Computed values

[r2SCAN+rVV10] Rb6InP3S14 (C2/c): electron mass 2° off the c-axis = 3.9 m0, effective mass of electrons at an angle of 2° to the normal of the (100) plane = 10 m0, me* along b = 12 m0
[r2SCAN+U] monoclinic UTl2NaCl6 (#12): effective mass of electrons at an angle of 8° to the normal of the (100) plane = 0.45 m0, me* along b = 0.65 m0, electron mass 8° off the c-axis = 0.96 m0
[r2SCAN+rVV10] orthorhombic MoWSe4 (#35): me* along b = 0.63 m0, conduction-band effective mass along a = 0.72 m0, electron effective mass me* along the c direction = 0.95 m0
[r2SCAN meta-GGA] trigonal Be2LiNa3H8 (#164): ab-plane effective electron mass = 0.52 m0, electron effective mass me* along the c direction = 0.63 m0
[r2SCAN+rVV10] triclinic C14H11NO2 (#2): electron effective mass along a direction 14° from [1−10] = 5.1 m0, electron effective mass along a direction 14° from [110] = 7.7 m0
[r2SCAN meta-GGA] orthorhombic SnScAgS3 (#63): me* along b = 0.53 m0, conduction-band effective mass along a = 0.56 m0, electron effective mass me* along the c direction = 0.91 m0
[r2SCAN meta-GGA] monoclinic CuPbP2O7 (#14): me* along b = 46 m0
[r2SCAN+rVV10] C12H11CuIN3O (P-1): electron mass 21° off the c-axis = 3.8 m0, electron effective mass at 21° from the b axis = 7.4 m0, effective mass of electrons at an angle of 5° to the normal of the (100) plane = 15 m0
[r2SCAN+U] monoclinic V4KO8 (#12): me* along b = 2.3 m0, conduction-band effective mass along a = 3.0 m0, electron effective mass me* along the c direction = 26 m0
[r2SCAN+rVV10] monoclinic C4H9CdCl3N2O (#14): electron mass 5° off the c-axis = 0.64 m0, me* along b = 0.90 m0, effective mass of electrons at an angle of 5° to the normal of the (100) plane = 1.6 m0
[r2SCAN+rVV10] monoclinic PuPbTl2Br8 (#10): electron effective mass me* along the c direction = 36 m0
[r2SCAN+rVV10] monoclinic SnTl2Cs2Br6 (#12): me* along b = 0.36 m0, effective electron mass at 7° to the ab-plane normal = 0.54 m0, me* at 7° from a = 1.6 m0
[r2SCAN+U] rhombohedral InMn2BiO6 (#146): ab-plane effective electron mass = 1.3 m0, electron effective mass me* along the c direction = 1.3 m0
[r2SCAN meta-GGA] tetragonal TcCaO4 (#88): ab-plane effective electron mass = 2.4 m0, electron effective mass me* along the c direction = 48 m0
[r2SCAN+rVV10] monoclinic Bi2SmRb3Te6 (#12): conduction-band effective mass along a = 0.34 m0, me* along b = 0.35 m0, effective electron mass along c* = 5.7 m0
[r2SCAN meta-GGA] monoclinic GeIrTe (#14): electron effective mass along a direction 3° from [10−1] = 0.42 m0, me* along b = 0.43 m0, electron effective mass along a direction 3° from [101] = 0.75 m0